DFT results

Q: What does harmonic transition-state theory on RPBE//rev-vdW-DF2 give for the reaction Ir(Me-amd)(CO)2* → Ir(CO)2* + Me-amd* on Ir(111) precovered with 6.2 CH3 per nm² (1.61 nm² cell, Me-amd: N,N'-dimethylacetamidinate) (remark: a lower path may have been missed; the saddle is mainly another motion than the bond's breaking; may be too fast, as any rise to the separated fragments isn't counted)?
A: The log10 of the reactive sticking coefficient at 300 °C, neglecting site blocking by the layer is -37.4.

Task: estimate the harmonic transition-state theory on RPBE//rev-vdW-DF2 result for the H abstraction step Rh(N,N′-dimethylacetamidinate)(CO)2* → Rh(CH3NC(CH3)NCH2)(CO)2* + H* on rhodium(111) at a CO precoverage of 7.6 nm⁻² (1.57 nm² cell, Me-amd: N,N'-dimethylacetamidinate) (remark: any barrier to entering the layer is left out; may be too fast, as any rise to the separated fragments isn't counted).
Answer: log10 of the reactive sticking coefficient at 300 °C, neglecting site blocking by the layer -22.9

Task: estimate the harmonic transition-state theory on rev-vdW-DF2 result for SiCl2* dissociation into SiCl* and Cl* on Si-terminated Mo3Si(110) with 14.8 preadsorbed N atoms per nm² (in-plane cell area 1.35 nm²) (remark: this method missed its lab check on clean surfaces' barriers; the layer has a lower arrangement that the search missed; the surface itself rearranges; may include a further rebuilding of the surface; any barrier to entering the layer is left out).
Answer: log10 of the reactive sticking coefficient at 300 °C, neglecting site blocking by the layer 0.0

Task: estimate the harmonic transition-state theory on optB88-vdW//rev-vdW-DF2 result for the reaction Ru(EtCp)2* → Ru(cyclo[C(CHCH3)CHCHCHCH])(EtCp)* + H* on Al-terminated RuAl(100) precovered with 13.6 H per nm² (1.61 nm² cell) (remark: the same calculation in rev-vdW-DF2 missed its lab check on clean surfaces' barriers; any barrier to entering the layer is left out; may be too fast, as any rise to the separated fragments isn't counted).
Answer: log10 of the reactive sticking coefficient at 300 °C, neglecting site blocking by the layer 0.0

Task: estimate the harmonic transition-state theory on r2SCAN+rVV10//rev-vdW-DF2 result for the surface reaction Mo(CH2CHCHCH2)3(ads) → Mo(CH2CHCHCH2)2(ads) + CH2CHCHCH2(ads) on Mo(110) at an initial CH2CHCHCH2 coverage of 1.7 nm⁻² (in-plane cell area 1.75 nm²) (remark: the same calculation in rev-vdW-DF2 missed its lab check on clean surfaces' barriers; the barrier may be far too high, as the path may not begin at the reactant's lowest pose; a lower path, on which other bonds change too, may exist; any barrier to entering the layer is left out; only an estimate, as no saddle converged; may be too fast, as any rise to the separated fragments isn't counted).
Answer: log10 of the reactive sticking coefficient at 300 °C, neglecting site blocking by the layer 0.0

Task: estimate the harmonic transition-state theory on RPBE//rev-vdW-DF2 result for the dissociation of adsorbed SiH2I2 into adsorbed SiH2I and I on Ni/Si-terminated NiSi(111) with 7.8 preadsorbed Ni atoms per nm² (in-plane cell area 1.16 nm²) (remark: the path may rise further; only an estimate, as no saddle converged; further bonds break past the saddle).
Answer: log10 of the reaction probability per gas-surface collision at 300 °C 0.0

Q: What does harmonic transition-state theory on optB88-vdW//rev-vdW-DF2 give for SiH2I2* dissociation into SiHI2* and H* on the Si-terminated (112) surface of tetragonal MoSi2 with 8.1 preadsorbed Cl atoms per nm² (in-plane cell area 1.24 nm²) (remark: the same calculation in rev-vdW-DF2 missed its lab check on clean surfaces' barriers; the layer has a lower arrangement that the search missed; the surface itself rearranges; the layer rearranges into a higher form than its reference, and a lower one may exist; may include a further rebuilding of the surface)?
A: The log10 of the reactive sticking coefficient at 300 °C, neglecting site blocking by the layer is -20.3.

Q: What does harmonic transition-state theory on r2SCAN+rVV10//rev-vdW-DF2 give for the reaction ScCp2Cl* → ScCpCl* + (Cp)* on Al/Sc-terminated Al3Sc(111) precovered with 10.3 H per nm² (2.03 nm² cell) (remark: the same calculation in rev-vdW-DF2 missed its lab check on clean surfaces' barriers; any barrier to entering the layer is left out; DFT didn't follow the whole path; may be too fast, as any rise to the separated fragments isn't counted)?
A: The log10 of the reactive sticking coefficient at 300 °C, neglecting site blocking by the layer is -5.4.

Task: estimate the harmonic transition-state theory on rev-vdW-DF2 result for the elementary reaction SiHCl3* → SiCl3* + H* on the Si-terminated (111) surface of C54-phase TiSi2 at a preadsorbed Cl coverage of 10.3 nm⁻² (in-plane cell area 1.36 nm²) (remark: this method missed its lab check on clean surfaces' barriers; the layer has a lower arrangement that the search missed; the barrier may be too high, as the path starts above the reactants' lowest state; the surface itself rearranges; counts from the reactant's rearranged layer; the top may be too high, as its layer is in a higher form than the reactant's; may include a further rebuilding of the surface; a lower path, on which other bonds change too, may exist; may be too fast, as any rise to the separated fragments isn't counted).
Answer: log10 of the reactive sticking coefficient at 300 °C, neglecting site blocking by the layer -17.2

Task: estimate the harmonic transition-state theory on r2SCAN+rVV10//rev-vdW-DF2 result for the reaction TaCl5* → TaCl4* + Cl* on Al-terminated Al3Ta(110) precovered with 17.2 Al per nm² (1.4 nm² cell) (remark: the same calculation in rev-vdW-DF2 missed its lab check on clean surfaces' barriers; no saddle was found on the path; may be too fast, as any rise to the separated fragments isn't counted).
Answer: log10 of the reaction probability per gas-surface collision at 300 °C 0.0

Q: What does harmonic transition-state theory on optB88-vdW//rev-vdW-DF2 give for the reaction Al(N(CH3)2)2(EtCp)* → Al(N(CH3)2)(EtCp)* + N(CH3)2* on Al-terminated NiAl(100) (remark: the same calculation in rev-vdW-DF2 missed its lab check on barriers)?
A: The log10 of the reaction probability per gas-surface collision at 300 °C is 0.0.

Task: estimate the harmonic transition-state theory on rev-vdW-DF2 result for SiH3CH3(a) → CH3(a) + SiH3(a) on Si-terminated CoSi2(111) with 6.3 adsorbed CH2CHCH2 per nm² (in-plane cell area 1.12 nm²) (remark: this method missed its lab check on clean surfaces' barriers; the barrier may be too high, as the path starts above the reactants' lowest state; a structure isn't fully relaxed; the surface itself rearranges; the layer rearranges into a higher form than its reference, and a lower one may exist; the search may have missed a lower arrangement of the layer; the barrier may be too low, as DFT didn't follow the whole path).
Answer: log10 of the reactive sticking coefficient at 300 °C, neglecting site blocking by the layer -29.5